Calculated properties

According to r2SCAN meta-GGA, O-site F in amorphous In-Ga mixed oxide ([In]:[Ga] = 3:1) (O site with d(O–Ga) = 1.85 Å and d(O–In) = 2.17, 2.31, 2.32 Å in the defect-free cell, εF at CBM, μ = ½E(F2) and ½E(O2)) (remark: a learned potential made the glass; not checked against measurements; one site in one model) has a formation energy in charge state +1 of -0.93 eV.